Computed values

## monoclinic Ti<sub>3</sub>Zr<sub>5</sub>Pb<sub>8</sub>O<sub>24</sub> (space group Pm), Mn-on-Zr substitution
the study of a defect (r2SCAN, against HSE06's band edges) results
ΔE<sub>f</sub> of the defect at midgap under optimal growth conditions for its formation: 0.27 eV